First-principles data

Formula, Symmetry, Theory, RI (long-wavelength limit), ion-clamped dielectric constant, n(589 nm), Δn(λ → ∞), Birefringence value (Δn) at λ = 589 nm, Abbe coefficient
LuInO3, P63cm, r2SCAN shifted to the HSE06 gap, 1.97, 3.87, 2.01, 0.027, 0.032, 28
NaCaCeBr6, P-31c, r2SCAN+U shifted to the HSE06 gap, 1.67, 2.77, 1.69, 0.021, 0.022, 49